- Ir (Fm-3m), free-standing 1.78 nm thick (111) film, 8 atomic layers, with 7.8 O atoms/nm² adsorbed in an ordered layer on the top face, 300 K, current along [10-1]: PBEsol + non-self-consistent spin-orbit coupling on rescaled r²SCAN geometries (remark: not checked against measurements) ballistic conductance per width (Fermi level shifted by -0.2 eV) 29.9 G₀/nm, ballistic conductance per width (Fermi level shifted by -0.1 eV) 29.4 G₀/nm, ballistic conductance per width (Fermi level shifted by +0.1 eV) 28.6 G₀/nm, ballistic conductance per width (Fermi level shifted by +0.2 eV) 28.5 G₀/nm